At the r²SCAN level, BaLa₂In₃ in P4/mmm shows a PDOS(EF) of barium 5d orbitals per eV per atom of Ba of 0.71, a PDOS(EF) of lanthanum 5d orbitals per eV per atom of La of 0.95, a PDOS(EF) of lanthanum 4f orbitals per eV per atom of La of 0.072, a PDOS(EF) of indium 5s orbitals per eV per atom of In of 0.045 and a PDOS(EF) of indium 5p orbitals per eV per atom of In of 0.37.